formula; case; functional; remark; segregation energy at the most favourable site relative to the corresponding bulk NiSi site, negative if bound [eV]
substitutional Ni (Si site) at the (110) twin boundary of NiSi in the MnP structure; GB solute coverage = 1.47 atoms nm⁻²; RPBE; not checked against measurements; -0.93